We ran PBEsol on trigonal Ga2Ag2LaSr (space group #164) (+2.4% strain applied along the [11-20] axis) (remark: doubtful) and found that its energy relative to the unstrained cell is 2.557 meV/atom.
When rhombohedral ordered In0.5Ga0.5N (space group #160) (+2% isotropic strain within the (0001) plane) is calculated with PET-OMAD-S (machine-learned potential), the energy relative to the unstrained cell is 9.337 meV/atom and the mean in-plane stress, positive in tension is 5.423 GPa.
When monoclinic GeSe2O6 (space group #14) (-1% isotropic strain within the (100) plane) is calculated with PBEsol, the energy relative to the unstrained cell is 0.611 meV/atom and the mean in-plane stress, positive in tension is -0.702 GPa.
We ran PBEsol on lithium niobate-type TiMgO3 (+2% [11-20] uniaxial strain, lateral dimensions fixed) and found that its energy relative to the unstrained cell is 3.920 meV/atom and its uniaxial stress, positive in tension is 6.084 GPa.
When MgSe (space group P42/mnm) (-0.8% biaxial strain in the (100) plane) is calculated with PBEsol+D4, the energy relative to the unstrained cell is -0.264 meV/atom and the mean in-plane stress, positive in tension is 0.133 GPa.
We ran r2SCAN on InGa2Al3As6 (space group P3m1) (+1.5% biaxial strain in the (0001) plane) and found that its energy relative to the unstrained cell is 5.308 meV/atom and its mean in-plane stress, positive in tension is 2.328 GPa.
We ran MACE-MPA-0 (machine-learned potential) on tetragonal Co2LuGe2 (space group #139) (+3% strain applied along the [001] axis) and found that its energy relative to the unstrained cell is 4.800 meV/atom and its uniaxial stress, positive in tension is 3.132 GPa.
When monoclinic V2Mg2O7 (space group #12) (under biaxial strain of -1.5% in the (100) plane, other dimensions fixed) is calculated with LDA, the energy relative to the unstrained cell is 4.514 meV/atom and the mean in-plane stress, positive in tension is -4.264 GPa.